First-principles data

r2SCAN meta-GGA predicts that MgScInAl (space group Pmmm) has a formation enthalpy of -0.39 eV atom⁻¹.
DFT (PBEsol) predicts that Ga2In4Sb3As3 (space group P-4m2) has a formation enthalpy of -0.12 eV atom⁻¹.
PET-OMAD-S (machine-learned potential) gives Sc4ZnC2Pb (space group P-6m2) a formation enthalpy of -0.51 eV atom⁻¹.
DFT (PBEsol) gives Ti2CoSi2 (titanium cobalt silicide) (space group P4/mbm) a formation enthalpy of -0.83 eV atom⁻¹.
When Zn3N2 (Ia-3) is measured, the formation enthalpy is -5.4 kcal/mol (298.15 K). PET-MAD-S 1.6 (machine-learned potential) predicts that Zn3N2 (zinc nitride) (space group Fmmm) has a formation enthalpy of 0.10 eV atom⁻¹.
DFT-LDA predicts that intermetallic Ir5InAl4 (space group P4/mmm) has a formation enthalpy of -0.80 eV atom⁻¹.
DFT (PBEsol) gives intermetallic ScZr2Ag3Al3 (space group Amm2) a formation enthalpy of -0.33 eV atom⁻¹.
HSE06 hybrid DFT gives intermetallic Sc3ZrAu2 (space group P4/mmm) a formation enthalpy of -0.56 eV atom⁻¹.
DFT-LDA predicts that intermetallic IrCuAl2 (space group Cmme) (remark: doubtful: it includes the strain energy of another functional's geometry) has a formation enthalpy of -0.69 eV atom⁻¹.
vdW-DF3-opt2 predicts that AuNa2Rb2Br2Cl (space group P2/m) has a formation enthalpy of -1.43 eV atom⁻¹.
MACE-MPA-0 (machine-learned potential) predicts that intermetallic Sc2CoGa2 (space group Amm2) has a formation enthalpy of -0.53 eV atom⁻¹.
PET-OMat-S (machine-learned potential) gives intermetallic V4Au (space group Fmmm) a formation enthalpy of 0.00 eV atom⁻¹.